Computed values

MACE-MPA-0 (machine-learned potential) run on AlTi4CNO (Imm2, #44) finished: shear modulus (VRH average) = 84.06 GPa, aggregate Young's modulus Y (VRH) = 212.2 GPa, highest Γ-point phonon frequency of the simulation cell = 586.2 1/cm, formation energy referenced to the P-6m2 phases of Ti4AlC2O and Ti4AlN2O = -11.20 meV/atom, Poisson's ratio (Voigt–Reuss–Hill average) = 0.262, vL (polycrystal) = 7.479 km/s
MACE-MPA-0 (machine-learned potential) run on MoW2Se2Te4 (P-6m2, #187), point defect Fe_Mo, 1/4 substitution (remark: doubtful: it includes the strain energy of another functional's geometry) finished: substitution energy E_sub = 1.93 eV
HSE06 run on barium chromate(V) (R-3m, #166), point defect Sr_Ba (6-fold site), 1/6 substitution finished: total spin magnetic moment of the cell = 4 μ_B, largest local magnetic moment (spin contribution) = 0.829 μ_B
v2-sregTM run on Sn4Pd (P4/nbm, #125) finished: electronic DOS in a window of about ±0.2 eV centered on the Fermi energy = 0.470 states/eV per atom